DFT results

formula, system, method, remark, result
the reaction SiH2OC(CH3)(CHC(CH3)(O))* → acac* + SiH2* on Ir(111), acac: acetylacetonate, optB88-vdW//rev-vdW-DF2, not checked against measurements; a pose with a barely broken bond is lower, "surface reaction energy ΔE, each adsorbate in its own cell 0.18 eV"
clean tungsten (110) surface, "reaction MoO2Cl2 → MoO2Cl2* (between the inhibitors) at a full inhibitor layer of butylphosphonic acid (bound by BuPO3H2 → PC4H10O3* + ½ H2; 5.4 per nm²), less one molecule per cell,, 1.48 nm² of surface per supercell", rev-vdW-DF2//r2SCAN+rVV10, "not checked against measurements; the inhibitors move aside, over an unknown barrier; the reference layer relaxed to a lower form", ΔE_rxn (separated reactants → adsorbed products) -2.67 eV
mono-F-terminated Si(100)-(2×1) (one F bonded to each dimer atom), "etch step (*Si)2(*SiF)GeF + F2(g) → (*Si)(*SiF)GeF2 + *SiF (F2 breaking the Ge-Si back bond; Ge in place of the reacting Si atom), periodic surface cell, 1.18 nm² in area", HSE06-D3(BJ)//r2SCAN+rVV10, not checked against measurements, ΔE from the separated reactants to the product -6.08 eV
the reaction CCHCHCHC* → CCHCHCC* + H* on Mo(110), -, rev-vdW-DF2, not checked against measurements, "surface reaction energy ΔE, each adsorbate in its own cell -0.39 eV"